MgHf2Ru5B2 (P4/mbm, no. 127) / DFT (r2SCAN) / small-sphere absorption in water over the 400–700 nm range: 12 μm²/μm³ / small-sphere absorption in water over the 700–1350 nm range: 6.7 μm²/μm³
Y3Rh2In4 (P-6, no. 174) / DFT (r2SCAN) / small-sphere absorption in water over the 400–700 nm range: 15 μm²/μm³ / small-sphere absorption in water over the 700–1350 nm range: 5.9 μm²/μm³
CaCo2Ga5 (Immm, no. 71) / DFT (r2SCAN) / small-sphere absorption in water over the 400–700 nm range: 17 μm²/μm³ / small-sphere absorption in water over the 700–1350 nm range: 5.6 μm²/μm³
TlMo3Se3 (P6_3/m, no. 176) / DFT (r2SCAN) / small-sphere absorption in water over the 400–700 nm range: 5.6 μm²/μm³ / small-sphere absorption in water over the 700–1350 nm range: 0.95 μm²/μm³
MgZr3N (Cmcm, no. 63) / DFT (r2SCAN) / small-sphere absorption in water over the 400–700 nm range: 17 μm²/μm³ / small-sphere absorption in water over the 700–1350 nm range: 5.0 μm²/μm³
La3Rh2Ir (C2/m, no. 12) / DFT (r2SCAN) / small-sphere absorption in water over the 400–700 nm range: 11 μm²/μm³ / small-sphere absorption in water over the 700–1350 nm range: 5.6 μm²/μm³
Mg2Ni3Sb (R-3m, no. 166) / DFT (r2SCAN) / small-sphere absorption in water over the 400–700 nm range: 19 μm²/μm³ / small-sphere absorption in water over the 700–1350 nm range: 5.1 μm²/μm³
BaSrAu2Sb2 (P-3m1, no. 164) / r²SCAN+rVV10 / small-sphere absorption in water over the 400–700 nm range: 14 μm²/μm³ / small-sphere absorption in water over the 700–1350 nm range: 2.5 μm²/μm³
Y3Cu2Ga (P-3m1, no. 164) / DFT (r2SCAN) / small-sphere absorption in water over the 400–700 nm range: 18 μm²/μm³ / small-sphere absorption in water over the 700–1350 nm range: 8.4 μm²/μm³
Ba4Pt (Pm-3m, no. 221) / DFT (r2SCAN) / small-sphere absorption in water over the 400–700 nm range: 37 μm²/μm³ / small-sphere absorption in water over the 700–1350 nm range: 9.0 μm²/μm³
Pt5Cu7 (C222) / DFT (r2SCAN) / small-sphere absorption in water over the 400–700 nm range: 17 μm²/μm³ / small-sphere absorption in water over the 700–1350 nm range: 3.3 μm²/μm³
LaPt4Sn12 (Im-3, no. 204) / DFT (r2SCAN) / small-sphere absorption in water over the 400–700 nm range: 12 μm²/μm³ / small-sphere absorption in water over the 700–1350 nm range: 5.3 μm²/μm³
Y2NiGaGe5 (Amm2, no. 38) / DFT (r2SCAN) / small-sphere absorption in water over the 400–700 nm range: 15 μm²/μm³ / small-sphere absorption in water over the 700–1350 nm range: 4.9 μm²/μm³
TiCu2P (I4_1/amd, no. 141) / DFT (r2SCAN) / small-sphere absorption in water over the 400–700 nm range: 15 μm²/μm³ / small-sphere absorption in water over the 700–1350 nm range: 5.9 μm²/μm³
CdPo (F-43m) / r²SCAN+rVV10 / small-sphere absorption in water over the 400–700 nm range: 10 μm²/μm³ / small-sphere absorption in water over the 700–1350 nm range: 2.1 μm²/μm³
Ir3Ga2B (Pmm2, no. 25) / DFT (r2SCAN) / small-sphere absorption in water over the 400–700 nm range: 13 μm²/μm³ / small-sphere absorption in water over the 700–1350 nm range: 8.2 μm²/μm³